Computed values

| Formula | Space group | Functional | Result |
|---|---|---|---|
| LiBiPd2O4 | P4/nmm | r²SCAN | elastic stiffness constant C11 127 GPa; elastic stiffness constant C12 88.4 GPa; elastic stiffness constant C13 66.3 GPa; elastic stiffness constant C33 89.7 GPa; elastic stiffness constant C44 38.0 GPa; elastic stiffness constant C66 50.0 GPa |
| ordered Ga0.6Al0.4 | P-1 | r²SCAN | elastic stiffness constant C11 97.2 GPa; elastic stiffness constant C12 59.6 GPa; elastic stiffness constant C13 63.8 GPa; elastic stiffness constant C22 87.1 GPa; elastic stiffness constant C23 51.4 GPa; elastic stiffness constant C33 92.2 GPa |
| triclinic RhBi2 | - | r2SCAN+rVV10 | elastic stiffness constant C24 -6.4 GPa; elastic stiffness constant C25 -3.0 GPa; elastic stiffness constant C26 -16.9 GPa; elastic stiffness constant C34 -5.9 GPa; elastic stiffness constant C35 -21.3 GPa; elastic stiffness constant C36 -2.3 GPa |
| Mg3WN4 | Pmn21 | r²SCAN | elastic stiffness constant C11 229 GPa; elastic stiffness constant C12 102 GPa; elastic stiffness constant C13 92.0 GPa; elastic stiffness constant C22 227 GPa; elastic stiffness constant C23 90.9 GPa; elastic stiffness constant C33 162 GPa |
| Hf2V3Si4 | P21/c | r²SCAN | elastic stiffness constant C46 -2.6 GPa |
| V4CrGa | C2/m | r²SCAN | elastic stiffness constant C46 -5.6 GPa |
| Y3NiGa3Ge2 | P-62m | r²SCAN | elastic stiffness constant C11 127 GPa; elastic stiffness constant C12 68.4 GPa; elastic stiffness constant C13 57.2 GPa; elastic stiffness constant C33 182 GPa; elastic stiffness constant C44 78.3 GPa |
| Sc5CoPd4 | P4/mmm | r²SCAN | elastic stiffness constant C11 172 GPa; elastic stiffness constant C12 81.7 GPa; elastic stiffness constant C13 92.0 GPa; elastic stiffness constant C33 174 GPa; elastic stiffness constant C44 47.2 GPa; elastic stiffness constant C66 48.5 GPa |
| Cu2ZnMnTe4 | I-42m | r2SCAN+rVV10 | elastic stiffness constant C11 60.1 GPa; elastic stiffness constant C12 50.2 GPa; elastic stiffness constant C13 48.5 GPa; elastic stiffness constant C33 61.8 GPa; elastic stiffness constant C44 14.3 GPa; elastic stiffness constant C66 13.5 GPa |
| SrP4 | P21/c | r2SCAN+rVV10 | elastic stiffness constant C46 1.5 GPa |
| La5P4Se | Immm | r2SCAN+rVV10 | elastic stiffness constant C44 33.7 GPa; elastic stiffness constant C55 76.3 GPa; elastic stiffness constant C66 33.9 GPa |
| Y5As4Te | Immm | r2SCAN+rVV10 | elastic stiffness constant C11 152 GPa; elastic stiffness constant C12 23.9 GPa; elastic stiffness constant C13 67.3 GPa; elastic stiffness constant C22 194 GPa; elastic stiffness constant C23 23.5 GPa; elastic stiffness constant C33 150 GPa |